First-principles data

With r2SCAN meta-GGA, we obtain for the magnesium aluminum selenide Mg3Al2Se6 (R3, No. 146) a directional harmonic mean hole mass ⟨1/m_h*⟩⁻¹ of 1.570 mₑ.